Calculated properties

hexagonal AlTaN2(10-11) [No. 194] by r2SCAN → E_surf 2.59 J/m2
rhombohedral CsCuTe(10-10) [No. 148] by r2SCAN (remark: perhaps lowered by a distortion) → E_surf 0.19 J/m2
monoclinic ZnAl16Sn7O32(20-1) [No. 6] by r2SCAN (remark: may be polar) → E_surf 1.18 J/m2
trigonal Zr30BeIn4CBi18(10-12) [No. 157] by r2SCAN → E_surf 1.21 J/m2
trigonal K7Sc15S18(0001) [No. 147] by r²SCAN+rVV10 → E_surf 0.14 J/m2
tetragonal MgAl3SnN5(310) [No. 82] by r2SCAN (remark: may be polar) → E_surf 2.19 J/m2
hexagonal LiSrP(10-10) [No. 194] by r2SCAN → E_surf 0.83 J/m2
tetragonal YMn2B2C(101) [No. 139] by r2SCAN → E_surf 1.90 J/m2
orthorhombic NaLa3Ga4(001) [No. 59] by r²SCAN+rVV10 → E_surf 0.33 J/m2
NaAgGa2O4 [Pc], (10-1) surface by r2SCAN → E_surf 1.15 J/m2
hexagonal CaTe(11-28) [No. 194] by r²SCAN+rVV10 → E_surf 0.66 J/m2
monoclinic Sc4Zr9S24(010) [No. 12] by r²SCAN+rVV10 → E_surf 0.93 J/m2
cubic La4Pd6O19(411) [No. 197] by r2SCAN → E_surf 1.41 J/m2
cubic HfZn(211) [No. 221] by r2SCAN → E_surf 2.05 J/m2
monoclinic Ca2MgTe3(131) [No. 12] by r²SCAN+rVV10 → E_surf 0.42 J/m2
Ba6Ag5 [Immm], (001) surface by r2SCAN → E_surf 0.39 J/m2
tetragonal Zr19N20(001) [No. 87] by r2SCAN → E_surf 1.54 J/m2
triclinic CuPd(HCO3)(NO3)3(010) [No. 2] by r²SCAN+U+rVV10 (remark: may be polar) → E_surf 0.49 J/m2
GaAl4N5 [Cmc21], (100) surface by r2SCAN → E_surf 2.29 J/m2
NiIr2Ga2Ge2 [P4/mmm], (001) surface, no spin by r2SCAN → E_surf 0.42 J/m2
monoclinic Rb2CdSnS4(001) [No. 15] by r2SCAN → E_surf 0.23 J/m2
tetragonal CdSb2O6(001) [No. 136] by r2SCAN → E_surf 1.28 J/m2
monoclinic YAgZrF8(001) [No. 15] by r2SCAN → E_surf 0.48 J/m2
tetragonal Ag2GaBO4(101) [No. 82] by r2SCAN → E_surf 0.59 J/m2